[DFT-PBEsol] half-Heusler NiYSb, -1.2% equibiaxial strain in (001): volumetric mass density = 7.391 g/cc, ⟨dNN⟩ = 2.699 Å, distance from yttrium to the closest atom in its first coordination shell = 2.699 Å, longest center-to-vertex distance in the Y coordination polyhedron = 2.699 Å, ε⊥ (normal to the (001) plane) = 0.578 %
[optB86b-vdW] Ca2Co2AgAuGe4 (C222) (remark: not the ground state; doubtful: it includes the strain energy of another functional's geometry): energy relative to the composition-weighted average of CaCoAuGe2 and CaCoAgGe2 in their I-4m2 forms = -0.857 meV per atom
[DSH] CaO2 (calcium peroxide) (Immm), (100) biaxial strain, ε∥ = -2.25%, ε⊥ = 0: theoretical Eg (direct) = 6.975 eV
[BLYP] AlZnAuTi (Pmmm): ΔHf = -0.37 eV atom⁻¹
[vdW-DF3-opt1] TiNbTaN3 (Amm2): electronic DOS in a window of about ±0.2 eV centered on the Fermi energy = 0.486 states/eV per atom
[TASK] half-Heusler SnPdTi: theoretical VBM–CBM gap = 0.63 eV
[SevenNet-l3i5 (machine-learned potential)] Cu2CoSiSe4 (I-42m): ΔHf = -0.23 eV atom⁻¹
[DFT-r2SCAN] Sr2AuO2Br (R-3m) (remark: without LO-TO splitting): highest Γ-point phonon frequency = 595 cm-1
[DFT (LDA)] PbCdSn2Te3Se (Pmmm) (remark: doubtful: the cell and its end members may not have kept one structure): energy relative to the composition-weighted average of PbCdSn2Se4 and PbCdSn2Te4 in their Pmmm forms = 14.08 meV per atom
[DFT-r2SCAN] In3SbTe2 (IST) (Immm), lattice fixed to that of Sc3SbTe2 (remark: without LO-TO splitting): highest Γ-point phonon frequency = 170 cm-1
[r2SCAN+D4] Cu2LuLaO2Se2 (P4mm), (100) biaxial strain, ε∥ = +2%, ε⊥ = 0 (remark: without LO-TO splitting): highest Γ-point phonon frequency = 485 cm-1
[rVV10] Sn3Hf2S10 (P-3m1): lowest zone-center optical phonon frequency (negative if imaginary) = 13.94 cm-1